First-principles data

RPBE run on MnFeF4 (space group Cmmm) (remark: doubtful: it includes the strain energy of another functional's geometry) finished: formation energy = -2.08 eV per atom
PBEsol run on Ni5Ge3 (space group C2/c) finished: shortest distance from Ni to its first shell of neighbours = 2.331 Å, longest distance from Ni to its first shell of neighbours = 2.855 Å